Simulation summary

When RhIr3Al4 (P4/mmm) is calculated with phonons alone in PBEsol, at 300 K, the electron mean free path λ (300 K) is 85.6 nm.
We ran DD-r²SCANH on Ca(ClO₂)₂ (calcium chlorite) (C2/m) and found that its calculated band gap is 5.92 eV.
When Li₂P₂S₆ (C2/m) is calculated with DFT (r2SCAN), the formation energy per atom is -0.68 eV atom⁻¹.
When layered LiRhO2 (R-3m) (temperature: 300) is calculated with DFT (r2SCAN), the largest principal value of the r2SCAN BTE lattice thermal conductivity tensor at 300 K is 8.09 W/(m·K), the lowest directional κ_L at 300 K (r2SCAN, phonon BTE) is 2.78 W/(m·K), the ratio of maximum to minimum directional lattice thermal conductivity at 300 K from the Boltzmann transport equation with the r2SCAN functional is 2.90, the Tr(κ_L)/3 of the isotopically pure material at 300 K (BTE, r2SCAN functional) is 6.34 W/(m·K), the mean relative spectral width of the phonon modes at 300 K from Boltzmann transport theory at the r²SCAN level is 6.2 % and the proportion of κ_L due to wave-like phonon tunnelling at 300 K (Boltzmann equation, r2SCAN) is 5 %.
When KNa₂AgBr₄ (P4/mmm) is calculated with DFT (r2SCAN), the high-frequency dielectric constant is 3.26.
When CdTiS₃ (I4̄2d) is calculated with DFT (r2SCAN), the average volume per atom is 25.9 Å³ per atom.
We ran G0W0 from r²SCAN (with r²SCAN's spin-orbit coupling added) on Tl₄GeO₄ (I4₁/a) and found that its calculated E_g^dir (G0W0+SOC) is 3.09 eV and its calculated minimum direct gap minus fundamental gap from G0W0 with spin-orbit coupling is 0.00 eV.
When Ti₃TlC (Pm3̄m) is calculated with isotropic Eliashberg theory in PBEsol, the isotropic Migdal–Eliashberg critical temperature is 0.0 K.
We ran DFT (r2SCAN) on YP2O6F (I-42d) and found that its high-frequency dielectric constant is 2.32, its min ω_opt(Γ) is 45 cm^-1 and its frequency of the highest optical mode at the Γ point (LO–TO splitting included) is 1326 cm^-1.
When Hg₄O (Pmma) is calculated with r²SCAN+rVV10, for the best-conducting or the mean polarisation, the lowest plasmon energy ħω_p (highest-conductivity or averaged polarization) is 0.60 eV.
We ran r²SCAN+rVV10 on SrMgSn (Pnma) and found that its net magnetic moment μ is 0.00 μ_B/atom.
When Li2MgGa (F-43m) is calculated with DFT (r2SCAN), the formation energy per atom is -0.25 eV atom⁻¹.
We ran DFT (r2SCAN) on Rb₂NaTlF₆ (Fm3̄m) (remark: without LO-TO splitting) and found that its highest-frequency Γ mode without LO–TO splitting is 491 cm^-1.
We ran r²SCAN+rVV10 on Ca(N₃)₂ (calcium azide) (Fddd) and found that its net magnetic moment μ is 0.00 μ_B/atom.
When LaIO₄ (Pc) is calculated with r²SCAN+D4, the average volume per atom is 15.3 Å³ per atom.
We ran r²SCAN+rVV10 on NiRuSb₂ (P2₁/m) and found that its formation energy per atom is -0.20 eV atom⁻¹.